First-principles data

r²SCAN run on Zr5TeS3 in Cm finished: theoretical density = 5.818 g/cm3, avg. NN distance r_NN = 2.672 Å, lattice constant a = 14.59 Å, cell length b = 3.630 Å, unit-cell parameter c = 9.954 Å, cell angle beta (conventional cell) = 132.6 deg
EAM (force field) run on Co2Pt2Ni3 in R-3m finished: elastic stiffness c44 = 56.14 GPa, Poisson's ratio from the Hill-averaged bulk and shear moduli = 0.353
r²SCAN run on Au6MgZn5 in Immm, (001) surface, t_film = 19.7 Å finished: vacuum work function = 4.84 eV
BEEF-vdW run on BaIr2Sr in Pmc2_1 finished: heat of formation = -0.27 eV per atom
HSE run on CuHfPd2 in P4/mmm, (110) surface, t_film = 9.4 Å (remark: doubtful: it includes the strain energy of another functional's geometry) finished: surface energy σ = 1.52 J/m²
r²SCAN+rVV10 run on orthorhombic Nb2MoReSe8 (niobium molybdenum rhenium selenide) in Pmm2, No. 25, neutral rhenium antisite on the selenium site (site 2 of 4), 24-atom supercell, referenced to the pure elements finished: E_form = 4.62 eV
r²SCAN run on TlGaSe2 in I4/mcm, (100) surface, 11.9 Å film finished: surface energy σ = 0.20 J/m²
DFT-LDA run on Al5Co2 in P6_3/mmc, Ir_Co (12-fold site), 1 in every 8 substituted finished: near-Fermi-level density of states (DOS, window half-width ≈ 0.4 eV) = 0.270 states/eV per atom
SevenNet-l3i5 (machine-learned potential) run on Nb2WCu2Al4 in Cm finished: heat of formation = -0.20 eV per atom
SevenNet-0 (machine-learned potential) run on Ga3Al3N5As in P3m1, neutral Al vacancy (site 3 of 3), 48-atom cell, from the pure elements finished: E_form = -0.31 eV
TM run on B6HfZr2 in P6/mmm, Ta_Zr, 1 in every 12 substituted (remark: doubtful: it includes the strain energy of another functional's geometry) finished: ΔE_sub = 0.88 eV
optB88-vdW run on Br3Cl4Cs4IPb2 in Amm2 finished: directional harmonic mean hole mass ⟨1/m_h*⟩⁻¹ = 0.405 mₑ, mixing energy relative to Cs2PbCl2Br2 and Cs2PbCl2I2 in the I4/mmm structure = 2.649 meV per atom
HSE run on SrNi2Si2 in I4/mmm (remark: doubtful: it includes the strain energy of another functional's geometry) finished: heat of formation = -0.52 eV per atom
r²SCAN run on MgSrZn in P4/nmm, (001) surface, t_film = 8.0 Å (remark: doubtful) finished: near-Fermi-level density of states (DOS, window half-width ≈ 0.2 eV) = 0.794 states/eV per atom
PBEsol+SOC run on MgPb2Se3 in P-3m1, Pb_Se[0] (site 4 of 4), 48-site supercell (remark: doubtful) finished: net spin magnetisation per cell = 0.179 μB, highest spin magnetic moment among all atomic sites = 0.032 μB
rVV10 run on Nb2S in P4/nmm finished: volume per atom = 17.9 Å3/atom
DFT-LDA run on InS3Sc, La_Sc in a sheet, 1 in every 4 substituted (remark: doubtful) finished: E_vac − E_VBM = 6.58 eV
HSE run on AgCr4Se8Zn in F-43m finished: theoretical E_g = 0.00 eV
r²SCAN run on FeO6Sr2Ta in P2_1/c, (010) surface, t_film = 5.6 Å (remark: not the ground state) finished: highest spin magnetic moment among all atomic sites = 3.779 μB
PBEsol+D3 run on CaMgO8S2 in P-3m1 finished: volume per atom = 12.2 Å3/atom
r²SCAN run on M'-LuO4Ta in P2/c, Sr_Lu, 1 in every 4 substituted finished: net spin magnetisation per cell = 1 μB, highest spin magnetic moment among all atomic sites = 0.093 μB
SOGGA run on Ga3Mn2Ti, film, in (100) orientation,, approximately 8 Å in thickness, {110}-oriented with respect to the parent tetragonal axes (remark: doubtful) finished: near-Fermi-level density of states (DOS, window half-width ≈ 0.2 eV) = 0.702 states/eV per atom, spin polarization near the Fermi level = -10.75 %, highest spin magnetic moment among all atomic sites = 2.990 μB
r²SCAN+rVV10 run on TiAl3-type Pd3In in I4/mmm, Pt substituting for Pd (site 1 of 2), 1 in 24 finished: ΔE_sub = 0.16 eV
DFT-LDA run on CaCu2S2 in P-3m1, (11-20) surface, 7.7 Å film finished: electron affinity χ = 3.21 eV